DFT results

Formula  Symmetry  Theory  Result
tin vanadium fluoride (SnVF₅)  Immm  r2SCAN+U  absolute local spin moment on V including SOC 1.52 μB
intermetallic ScZrTi₂Bi₂  I4mm  r2SCAN  absolute local spin moment on Ti including SOC 0.87 μB